* PdCa$_3$As$_4$ in Immm, orthorhombic, lattice fixed to that of Sr$_3$PdAs$_4$: r2SCAN softest optical mode frequency at q = 0 (negative if unstable) 30.57 1/cm